Simulation summary

Al₂GaInSe₆ (P-3m1) by WC → density of states within about 0.2 eV of the Fermi level 0.367 states/eV per atom
indium(III) nitride (P-6m2) by rev-vdW-DF2 (remark: doubtful) → density of states within about 0.2 eV of the Fermi level 0.211 states/eV per atom